Computed values

compound	system	method	remark	result
wurtzite AlN doped with Sc (16.7% of all cation sites), with the dopants filling adjacent c-planes in sequence	supercell of Al₄₀Sc₈N₄₈, σij = 0 for all components	r2SCAN+rVV10	-	average Bader charge of Al 2.50 e; average Bader charge of Sc 1.85 e; average Bader charge of N -2.39 e
w-Al₀.₆₇Sc₀.₃₃N:(Hf,C) with Hf substituting 2.08% of cations and C substituting 2.08% of anions	no applied stress, one SQS realization with cell contents Al₃₁Sc₁₆HfCN₄₇	r2SCAN+rVV10	-	average Bader charge of Al 2.49 e; average Bader charge of Sc 1.88 e; average Bader charge of Hf 2.29 e; average Bader charge of N -2.27 e; average Bader charge of C -3.01 e
wurtzite Al₀.₆₇Sc₀.₃₃N alloyed with Y at 2.08% of the cation sites	no applied stress, one SQS realization with cell contents Al₃₁Sc₁₆YN₄₈	r2SCAN+rVV10	-	average Bader charge of Al 2.49 e; average Bader charge of Sc 1.88 e; average Bader charge of Y 1.94 e; average Bader charge of N -2.28 e
wurtzite Al₀.₇₅Sc₀.₂₅N alloyed with Ga at 16.7% of the cation sites	(0001) film, 0% biaxial strain, one Al₂₈Sc₁₂Ga₈N₄₈ SQS	r2SCAN+rVV10	-	average Bader charge of Al 2.49 e; average Bader charge of Ga 1.65 e; average Bader charge of Sc 1.89 e; average Bader charge of N -2.20 e
layered hexagonal (held flat) AlN with In on 16.7% of the cation sites	clamped to the wurtzite phase's (0001) plane at -3% biaxial strain, one quasi-random Al40In8N48 cell	r2SCAN+rVV10	-	average Bader charge of Al 2.50 e; average Bader charge of In 1.58 e; average Bader charge of N -2.34 e
zinc blende AlN with Li on 4.17% of the cation sites and V on 4.17% of the cation sites	stress-free, one quasi-random Al44Li2V2N48 cell	r2SCAN+rVV10	-	average Bader charge of Al 2.49 e; average Bader charge of V 1.98 e; average Bader charge of Li 0.87 e; average Bader charge of N -2.40 e
sphalerite-structure AlN:(Mg,Hf) with 25 at.% Mg and 25 at.% Hf relative to all cations	no applied stress, one SQS realization with cell contents Al₂₄Mg₁₂Hf₁₂N₄₈	r2SCAN+rVV10	-	average Bader charge of Al 2.48 e; average Bader charge of Hf 2.28 e; average Bader charge of Mg 1.69 e; average Bader charge of N -2.23 e
Zn-Ti co-doped wurtzite AlN with 16.7% Zn and 16.7% Ti on the cation sites	(0001) film, 0% biaxial strain, one Al₃₂Zn₈Ti₈N₄₈ SQS	r2SCAN+rVV10	-	average Bader charge of Al 2.50 e; average Bader charge of Zn 1.11 e; average Bader charge of Ti 2.04 e; average Bader charge of N -2.19 e
Li-V co-doped wurtzite AlN with 8.33% Li and 8.33% V on the cation sites	no applied stress, one SQS realization with cell contents Al₄₀Li₄V₄N₄₈	r2SCAN+rVV10	only r2SCAN+rVV10 found the lowest electronic state	average Bader charge of Al 2.50 e; average Bader charge of Li 0.87 e; average Bader charge of V 1.99 e; average Bader charge of N -2.32 e
zinc blende Al0.75Sc0.25N with La on 4.17% of the cation sites	stress-free, one quasi-random Al34Sc12La2N48 cell	r2SCAN+rVV10	-	average Bader charge of Al 2.48 e; average Bader charge of Sc 1.86 e; average Bader charge of La 1.78 e; average Bader charge of N -2.30 e
ZrO₂:(Al,Ta) in the polar Pca2₁ phase, on 3.12% and 3.12% of cation sites respectively	no applied stress, one SQS realization with cell contents Zr₃₀AlTaO₆₄	r2SCAN+rVV10	-	average Bader charge of Al 2.60 e; average Bader charge of Zr 2.69 e; average Bader charge of Ta 3.04 e; average Bader charge of O -1.35 e
sphalerite-structure AlN:(Ca,Ge) with 8.33 at.% Ca and 8.33 at.% Ge relative to all cations	no applied stress, one SQS realization with cell contents Al₄₀Ca₄Ge₄N₄₈	r2SCAN+rVV10	-	average Bader charge of Al 2.49 e; average Bader charge of Ge 2.02 e; average Bader charge of Ca 1.42 e; average Bader charge of N -2.36 e
polar orthorhombic HfO₂ (space group 29) with cation-site Al at 6.25% and compensating O vacancies on 1.56% of the O sublattice	polar-phase (111) in-plane lattice, ε∥ = 0%, this phase in its lowest-energy epitaxial orientation, single quasirandom Hf₃₀Al₂O₆₃ supercell	r2SCAN+rVV10	-	average Bader charge of Al 2.59 e; average Bader charge of Hf 2.73 e; average Bader charge of O -1.38 e
layered hexagonal (held flat) Al0.67Sc0.33N with Be on 6.25% of the cation sites and compensating vacancies on 2.08% of the N sites	stress-free, one quasi-random Al29Sc16Be3N47 cell	r2SCAN+rVV10	-	average Bader charge of Al 2.51 e; average Bader charge of Sc 1.87 e; average Bader charge of Be 1.73 e; average Bader charge of N -2.29 e
sphalerite-structure Al₀.₇₅Sc₀.₂₅N:(Zn,Si) with 8.33 at.% Zn and 8.33 at.% Si relative to all cations	no applied stress, one SQS realization with cell contents Al₂₈Sc₁₂Si₄Zn₄N₄₈	r2SCAN+rVV10	-	average Bader charge of Al 2.48 e; average Bader charge of Sc 1.86 e; average Bader charge of Zn 1.06 e; average Bader charge of Si 3.12 e; average Bader charge of N -2.26 e
wurtzite Al₀.₆₇Sc₀.₃₃N alloyed with Y at 8.33% of the cation sites	no applied stress, one SQS realization with cell contents Al₂₈Sc₁₆Y₄N₄₈	r2SCAN+rVV10	-	average Bader charge of Al 2.49 e; average Bader charge of Sc 1.88 e; average Bader charge of Y 1.96 e; average Bader charge of N -2.24 e
wurtzite AlN with Ca on 12.5% of the cation sites and Hf on 12.5% of the cation sites	stress-free, one quasi-random Al36Ca6Hf6N48 cell	r2SCAN+rVV10	-	average Bader charge of Al 2.49 e; average Bader charge of Hf 2.31 e; average Bader charge of Ca 1.43 e; average Bader charge of N -2.34 e
La-alloyed AlN in the layered hexagonal phase (layers held flat, 8.33% La on cation sites, ordered in full columns along c)	supercell of Al₄₄La₄N₄₈, σij = 0 for all components	r2SCAN+rVV10	-	average Bader charge of Al 2.52 e; average Bader charge of La 1.79 e; average Bader charge of N -2.46 e
rs-AlN with 33.3 cation% Ga	no applied stress, one SQS realization with cell contents Al₃₂Ga₁₆N₄₈	r2SCAN+rVV10	-	average Bader charge of Al 2.54 e; average Bader charge of Ga 1.79 e; average Bader charge of N -2.29 e
charge-compensated Al-doped tetragonal Hf₀.₅Zr₀.₅O₂ (P42/nmc) with Al on 6.25% of cation sites and vacancies on 1.56% of O sites	polar-phase (001) in-plane lattice, ε∥ = -1%, this phase in its lowest-energy epitaxial orientation, single quasirandom Hf₁₅Zr₁₅Al₂O₆₃ supercell	r2SCAN+rVV10	-	average Bader charge of Al 2.59 e; average Bader charge of Hf 2.72 e; average Bader charge of Zr 2.70 e; average Bader charge of O -1.37 e
rs-Al₀.₇₅Sc₀.₂₅N with 25 cation% Ga	no applied stress, one SQS realization with cell contents Al₂₄Sc₁₂Ga₁₂N₄₈	r2SCAN+rVV10	-	average Bader charge of Al 2.53 e; average Bader charge of Sc 1.91 e; average Bader charge of Ga 1.73 e; average Bader charge of N -2.17 e
wurtzite AlN alloyed with Sc at 41.7% of the cation sites	(0001) film, -1% biaxial strain, one Al₂₈Sc₂₀N₄₈ SQS	r2SCAN+rVV10	-	average Bader charge of Al 2.49 e; average Bader charge of Sc 1.88 e; average Bader charge of N -2.23 e